When a (13-1) slab of Al5Ag3S9 (C2, #5) is calculated with r²SCAN+rVV10, the E_surf is 0.66 J/m2. We ran DFT (r2SCAN) on a (102) slab of BiLaCaO2F4 (I4mm, #107) and found that its E_surf is 0.62 J/m2. When the (0001) surface of KIrS2 (P-3m1) is calculated with DFT (r2SCAN) (remark: may be polar), the E_surf is 1.21 J/m2. When the (331) surface of pyrochlore Y2Hf2O7 (Fd-3m) is calculated with r²SCAN+rVV10, the E_surf is 1.50 J/m2.